Task: estimate the PET-OMAD-S (machine-learned potential) result for Si6CSn4Ge [P1].
Answer: transverse speed of sound in a polycrystal 2.838 km/s and elastic Debye temperature 335.6 K

Q: What does hybrid DFT (HSE06) give for Ru5Pt [P-6m2]?
A: The density of states within about 0.2 eV of the Fermi level is 0.733 states/eV per atom.